Calculated properties

Compound, Space group, Method, Average volume per atom [Å³/atom]
Hf4N, Cmmm, PET-OMAD-S (machine-learned potential), 18.0